With r2SCAN+rVV10, we obtain for K3Pa3PuTe8 (space group R-3m) a ⟨q_Bader⟩(K) of 0.80 e, a ⟨q_Bader⟩(Pa) of 1.82 e, a ⟨q_Bader⟩(Pu) of 1.51 e and a ⟨q_Bader⟩(Te) of -1.17 e. With DFT (r2SCAN), we obtain for Ho7Rh3 (space group P63mc) a ⟨q_Bader⟩(Ho) of 1.02 e and a ⟨q_Bader⟩(Rh) of -2.39 e.